{"formula": "a free-standing (100) film of 8 cation layers cut from tetragonal (P42/nmc) Hf0.5Zr0.5O2", "case": "indexed on a 3.6 × 3.6 × 5.2 Å cell, Hf and Zr in alternate planes, with 1 HF taken up on each face per 37 Å² cell", "xc": "one-shot HSE06 on r2SCAN+rVV10 orbitals and geometries", "remark": "not checked against measurements; the bare film is only metastable; it may have no barrier to the lower form; sensitive to the arrangement of H; only metastable", "change in ionisation energy from the bare film (from the bulk band edge, mean of both faces) [eV]": 0.41}
{"formula": "C", "sg": "Fd-3m", "case": "substitutional zirconium atom, charge -1, spin 1/2, about D2d symmetry, nucleus: C with 4 C at 1.51 to 1.54 Å, 5.07 Å from the atom with the most spin, mean of 8 alike", "xc": "r2SCAN on HSE06 geometries", "net spin on the atom (in its Voronoi cell) [electrons]": 0.002}
{"formula": "1L MoS2 covered by amorphous Al2O3", "case": "O atom (bonded to 2 Al at 1.71 to 1.72 Å with an angle of 116°; 0.0 Å from the defect's centre; 1.1 Å into the amorphous Al2O3 from the interface) at an O dangling bond (backed by two Al) (charge -1; 1.1 Å into the amorphous Al2O3 from the interface) in a stack", "xc": "HSE06 on HSE06+D3(BJ) geometries", "remark": "one small model of the interface; includes a wider rearrangement of the stack", "intrinsic-atomic-orbital (IAO) charge of O (ground state) [e]": -0.97}
{"formula": "orthorhombic Hf0.5Zr0.5O2(100) on amorphous SiO2", "case": "Zr atom (bonded to 7 O at 2.10 to 2.27 Å; 2.8 Å from the defect's centre; 4.1 Å into the orthorhombic Hf0.5Zr0.5O2 from the interface) at interstitial H (charge +1; 3.9 Å into the orthorhombic Hf0.5Zr0.5O2 from the interface) in a stack", "xc": "r2SCAN ΔSCF on HSE06 geometries", "remark": "atoms' shifts narrowly missed their lab check; one small model of the interface; the alloy is an ordered stand-in", "core-level Zr 3d binding-energy shift (relative to the mean line inside the orthorhombic Hf0.5Zr0.5O2 without the defect) [eV]": 0.31}
{"formula": "reaction SiH3N(CH3)2* → N(CH3)2* + SiH3* on Si-terminated IrSi(011) (axes b < a < c) precovered with 7.6 Cl per nm²", "case": "1.57 nm² cell", "xc": "rev-vdW-DF2", "remark": "the layer rearranges into a higher form than its reference, and a lower one may exist", "N-Si distance in the transition state (breaking bond) [Å]": 2.19, "magnitude of the transition state's imaginary frequency (rigid slab) [cm-1]": 315, "net Bader charge on the adsorbate in the transition state [e]": -0.21, "zero-point correction to the forward barrier [eV]": 0.00}
{"formula": "bare molybdenum (110) substrate", "case": "band of the antisymmetric deformation of CH3 bonded to three Mo (mixed with the umbrella of CH3 bonded to three Mo; the lower in wavenumber of 2 such; one mode per cell) at the reacting site after the step Pt(MeCp)Me3 → Pt(MeCp)Me2* + Me*, 1.1 nm² cell", "xc": "DFT (PBEsol)", "remark": "not checked against measurements; other bonds also changed, which the equation doesn't show; the product may have lower forms", "infrared intensity (per cell, field normal to the surface) [km/mol]": 0.0}
{"formula": "SiO2/Si3N4", "case": "N atom (bonded to 1 H at 1.03 Å and 3 Si at 1.81 to 2.06 Å; 4.8 Å from the defect's centre; 3.2 Å into the amorphous Si3N4 from the other interface) at an N vacancy (charge +1; 5.8 Å into the amorphous Si3N4 from the interface) in a stack", "xc": "HSE06 hybrid DFT", "remark": "one small model of the interface; atoms move off their sites; a lower structure may be missing", "intrinsic-atomic-orbital (IAO) charge of N (ground state) [e]": -0.90}
{"formula": "gaseous NiF3", "case": "name: nickel trifluoride", "xc": "G0W0@ωB97X-D3(BJ)//ωB97X-D3(BJ)", "remark": "not checked against measurements", "binding energy of occupied level 13 (counted from the highest, with levels of like energy grouped) [eV]": 19.7, "binding energy of occupied level 14 (counted from the highest, with levels of like energy grouped) [eV]": 36.3, "binding energy of occupied level 15 (counted from the highest, with levels of like energy grouped) [eV]": 36.9}
{"formula": "Pt on Si's site with added H near the interface of Si3N4 on Si(001)", "case": "3.9 Å into the Si from interface 1", "xc": "r2SCAN meta-GGA", "remark": "one site in one model; not checked against measurements", "transition level above valence band of Si (+1/0) [eV]": 0.08, "transition level above valence band of Si (0/-1) [eV]": 0.37}
{"formula": "Ni3Si", "sg": "Pm-3m", "case": "Mo on Ni's site, rich limits set by the pure elements or spontaneous vacancies, ignoring other compounds", "xc": "RPBE on r2SCAN geometries", "remark": "not checked against measurements", "solution energy (Ni-rich, Mo from bulk Mo) [eV]": 1.48, "solution energy (Si-rich, Mo from bulk Mo) [eV]": 0.92}
{"formula": "aqueous cleavage of the Si-O bond of Si(OH)3-OC2H5 (a cluster model of deposited SiO2) by HF with H3O⁺", "case": "3 further explicit waters, etchant at 1 mol/L, its parts already together, associative path", "xc": "B3LYP-D4/C-PCM", "remark": "this method missed its lab check", "Gibbs energy rise at 25 °C (between the two points that set ωB97M-V's barrier) [kJ/mol]": 62.4}
{"formula": "MgAl2O4 spinel", "sg": "Fd-3m", "case": "rhodium on the magnesium site", "xc": "HSE06 hybrid DFT", "emission width at 300 K (electron capture at charge +1) [eV]": 0.84}
{"formula": "unpassivated germanium (100) in the p(2×2) tilted-dimer structure", "case": "surface Ge atom (bonded to 3 Ge, and to N of the adsorbate; 0.5 Å below the adsorbate-free surface's top heavy atom; one of 2 alike) beside intact adsorbed Sn(NMe2)4, coverage 0.78 per nm²", "xc": "r2SCAN ΔSCF on r2SCAN+rVV10 geometries", "remark": "its lab check passed, but had no case like this; a 3p hole stands in for the 3d one; at best metastable, as a reacted form is lower", "core-level Ge 3d5/2 binding energy (from the vacuum level of the adsorbate-free surface, calibrated to one measured line) [eV]": 34.16, "core-level Ge 3d5/2 binding-energy shift (relative to the substrate's own line) [eV]": 0.36, "initial-state part of the Ge 3d5/2 shift (relative to the substrate's own line) [eV]": 0.28, "final-state (screening) part of the Ge 3d5/2 shift (relative to the substrate's own line) [eV]": 0.08}
{"formula": "AlN", "case": "nitrogen–nitrogen complex (N_i–N_i), charge +1, spin 1/2, about C1 symmetry, nucleus: N with 2 N at 1.34 to 1.40 Å and 2 Al at 1.81 to 2.28 Å, part of the defect and with the most spin", "xc": "HSE06 hybrid DFT", "net p spin on the atom (in its PAW sphere) [electrons]": 0.306}
{"formula": "hexagonal La2O3", "sg": "P-3m1", "case": "Ge on La's site next to a vacancy of O, charge -1, on the O site with 4 La at 2.37 to 2.45 Å", "xc": "r2SCAN meta-GGA", "remark": "such values missed their lab check, which had only other elements", "initial-state La 3d binding-energy shift from the perfect crystal (one atom 2.8 Å from the defect's centre) [eV]": -0.12, "initial-state La 3d binding-energy shift from the perfect crystal (one atom 3.1 Å from the defect's centre) [eV]": -0.03, "initial-state La 3d binding-energy shift from the perfect crystal (one atom 3.2 Å from the defect's centre) [eV]": -0.01, "initial-state La 3d binding-energy shift from the perfect crystal (one atom 3.4 Å from the defect's centre) [eV]": -0.02, "initial-state La 3d binding-energy shift from the perfect crystal (one atom 3.9 Å from the defect's centre) [eV]": -0.13, "initial-state La 3d binding-energy shift from the perfect crystal (one atom 4.3 Å from the defect's centre) [eV]": 0.00}
{"formula": "H interstitial in an amorphous In-Ta mixed oxide (In:Ta = 5:1 by moles of metal)", "case": "mean over sites", "xc": "DD-PBE0", "remark": "a learned potential made the glass; not checked against measurements; single trapped electrons weren't searched, and may be lower in hybrids", "transition level below conduction band (+1/-1, counting only the hydride at -1) [eV]": -0.55}
{"formula": "amorphous Si3N4 with 4.3 NH2 and 4.3 NH per nm²", "case": "etch step (*N)2Si(OH)2 + H2O(g) + H2O(g) → (*N)Si(OH)3 + *NH + H2O(g) (H2O breaking the Si-N back bond, with a second H2O as the proton's relay; once the site has reacted with 1 H2O), at the Si that starts bonded to O at 1.65, O at 1.66, N at 1.74 and N at 1.74 Å, whose 1.74 Å bond breaks, 1.16 nm² cell", "xc": "HSE06-D3(BJ)//r2SCAN+rVV10", "remark": "its edge-sharing tetrahedra may be unusually reactive; one patch of a glass that a learned potential made; one site of one small amorphous model; the surface is metastable, as it has a lower form", "theoretical gap of the thin slab with its surface states (after the step, with any gaseous product gone) [eV]": 4.28, "highest occupied level of the slab (after the step, with any gaseous product gone, relative to vacuum) [eV]": -5.19, "lowest unoccupied level of the slab (after the step, with any gaseous product gone, relative to vacuum) [eV]": -0.91}
{"formula": "Nb-site Au in amorphous NbN", "case": "mean over sites", "xc": "RPBE on r2SCAN geometries", "remark": "not checked against measurements; a learned potential made the glass; some hops differ from the host atom's; only 1 site gave a value; sites were chosen for an easy hop of the host's atom", "binding energy to a neighbouring Nb vacancy (positive if they attract) [eV]": -0.01, "activation energy of the vacancy hop relative to Nb's own (barrier difference less binding) [eV]": -2.03}
{"formula": "Si", "case": "gold–tellurium complex (Au_Si–Te_Si), in its lowest form at each charge", "xc": "HSE06 hybrid DFT", "remark": "a charge isn't stable at this strain", "change in formation energy at -2% biaxial strain in the (001) plane in the most favourable orientation (charge -1, Fermi level at the valence band top) [meV]": 131, "change in formation energy at +2% biaxial strain in the (001) plane in the most favourable orientation (charge -1, Fermi level at the valence band top) [meV]": -428}
{"formula": "the reaction Mo(CO)6* → Mo(CO)5* + CO* on Si-terminated tetragonal MoSi2(112) precovered with 4.8 H per nm²", "case": "1.65 nm² cell", "xc": "optB88-vdW//rev-vdW-DF2", "remark": "the same calculation in rev-vdW-DF2 missed its lab check on clean surfaces' barriers; any barrier to entering the layer is left out", "energy of the transition state relative to the gas-phase reactant [eV]": 0.11}
{"formula": "hydroxylated β-Ga2O3(010), with 5.8 terminal OH and 5.8 bridging OH per nm²", "case": "reaction O-SnBr3* + H2O → O-SnBr2(OH)* + HBr (co-reactant's ligand exchange; following O-H* + SnBr4 → O-SnBr3* + HBr; the grafted Sn is bonded to one O and two OH of the surface), 1.37 nm² cell", "xc": "ωB97M-V//r2SCAN+rVV10", "remark": "not checked against measurements", "adsorption energy before reaction (negative if bound) [eV]": -0.93, "reaction energy (from the separated reactants to the separated products) [eV]": 0.79, "reaction energy (from the separated reactants to the separated products, at the best site found) [eV]": 0.44}
{"formula": "1L WSe2 covered by amorphous HfO2", "case": "Hf atom (bonded to 5 O at 2.00 to 2.11 Å; 2.0 Å from the defect's centre; 6.2 Å into the amorphous HfO2 from the interface) at an O vacancy (charge 0; 6.4 Å into the amorphous HfO2 from the interface) in a stack", "xc": "r2SCAN ΔSCF on HSE06+D3(BJ) geometries", "remark": "atoms' shifts narrowly missed their lab check; one small model of the interface; the frozen core made Hf's shifts 21% too large in test molecules", "core-level Hf 4f binding-energy shift (relative to the same atom without the defect) [eV]": -0.44}
{"formula": "clean InN (10-10) facet", "case": "neutral S atom on N's site, 1.61 nm² cell", "xc": "r2SCAN+rVV10", "Bader charge of the S atom (in the top atomic layer) [e]": -0.95, "Bader charge of the S atom (in the second atomic layer) [e]": -1.02, "Bader charge of the S atom (in the third atomic layer) [e]": -1.07, "Bader charge of the S atom (in the fourth atomic layer) [e]": -1.05, "Bader charge of the S atom (in the sixth atomic layer) [e]": -1.06}
{"formula": "single Bi atom on freestanding monolayer 1H-MoTe2 with an O_Te substitutional defect in the upper face", "xc": "HSE06+rVV10 on r2SCAN+rVV10 geometries", "remark": "the same calculation in r2SCAN+rVV10 missed its lab check", "binding energy (at its deepest site, against the free atom, positive if bound) [eV]": 0.68, "energy relative to the free atom (at the transition state for passing through) [eV]": 2.00, "energy relative to an adatom on the pristine sheet (at its deepest site) [eV]": -0.21, "energy relative to an adatom on the pristine sheet (at the transition state for passing through) [eV]": 2.47}